{"formula": "V4TeSe", "sg": "No. 74", "xc": "optB88-vdW", "remark": "doubtful: it includes the strain energy of another functional's geometry", "energy relative to the composition-weighted average of V2Se and V2Te in their P4/nmm forms [meV atom⁻¹]": -3.623}
{"formula": "W2IrNi", "sg": "Pmm2", "case": "+1.5% uniaxial strain along [100]", "xc": "DFT (PBEsol)", "remark": "without LO-TO splitting", "top zone-centre optical mode [cm⁻¹]": 229}
{"formula": "HfSiO4", "sg": "I41/amd", "measured": "HfSiO4 (amorphous): band gap = 6.0 eV", "xc": "DFT-LDA", "calculated band gap [eV]": 5.17}
{"formula": "Cd3Zn2STe4", "sg": "No. 8", "case": "-3.6% equibiaxial strain in (010), other strain components zero", "xc": "r²SCAN+SOC", "calculated E_g^dir [eV]": 1.265}